First-principles data

Compound	Space group	Theory	Epitaxial strain on ZnO(0001) at the optimal symmetry-conserving lattice match [%]	Minimum matching area on ZnO(0001) within 2% lattice mismatch [Å²]	Epitaxial strain on ZnO(0001) (best simple symmetry-preserving lattice match) [%]	Misfit strain for the best simple lattice match to ZnO(0001) [%]
hexagonal InHf$_{4}$N$_{3}$	P6$_{3}$/mmc	r2SCAN meta-GGA	0.90	9.00	0.90	0.90
Ti$_{2}$AlN MAX phase	-	r2SCAN meta-GGA	5.9	145	8.7	8.7